| Compound | System | Functional | Remark | d(Ru–H) [Å] | min. Ru-Ru bond distance [Å] | Longest Ru-Ru bond distance [Å] |
|---|---|---|---|---|---|---|
| clean (0001) surface of ruthenium | surface Ru atom (bonded to H and 9 Ru; level with the adsorbate-free surface's top heavy atom; one of 4 alike) beside reacted Mo(C6H6)2 (split into C12H10Mo (on Ru) and 2 × H (on Ru)), 0.99 nm⁻² coverage | r2SCAN+rVV10 | other products may be lower | 1.92 | 2.57 | 2.77 |